HSE06 run on ordered Cd₀.₅Hg₀.₂₅Zn₀.₂₅Se in Cm, monoclinic, -0.8% biaxial strain in the (001) plane finished: theoretical minimum direct energy gap = 1.096 eV, energy difference ΔE with respect to the unstrained lattice = 0.739 meV/atom, half-trace of the in-plane stress tensor (compression negative) = -0.539 GPa
PBEsol run on Sc₂In₂YN₅ in R3m, rhombohedral finished: total (electronic + ionic) dielectric constant = 46
HSE03+SOC run on V₅Fe in Cmmm, orthorhombic finished: theoretical electronic band gap = 0.0 eV
optB86b-vdW run on Ag₂NaTa₃O₉ in P3̄m1, trigonal finished: theoretical minimum direct energy gap = 2.293 eV